crystal  symmetry  theory  result  experiment
cadmium(II) telluride  -  PBE  a-axis lattice constant 6.596 Å; volumetric mass density 5.556 g/cc; average distance from each atom to its closest neighbor 2.856 Å; shortest interatomic contact 2.856 Å  a = 6.481 Å (cubic), density 5.86 g/cm³ (cubic)
monoclinic ZrGe2SiO8  C2/m  LDA  a-axis lattice constant 8.682 Å; unit-cell edge length b 5.910 Å; cell length c 4.446 Å  -